First-principles data

formula; symmetry; theory; density [g/cm^3]; formation energy with respect to competing phases [meV per atom]; E_coh [eV/atom]
rhombohedral Cs4RbAgBi2; R-3m; r2SCAN+rVV10; 5.14; 19; 1.99